Calculated properties

crystal; symmetry; case; method; remark; CBM effective mass [m0]
Al2 As2 Ga3 N3; C2; (001) in-plane biaxial strain of +1.5%; GGA-PBEsol; -; 0.11
C7H11NO4; P2_1; -; rVV10; doubtful; 3.73
Cl2 I2 K2 Mg1; I4/mmm; -; GGA-PBEsol; -; 0.39
Cd1 Mg1 Se4 Zn2; I-42m; -; HSE; -; 0.15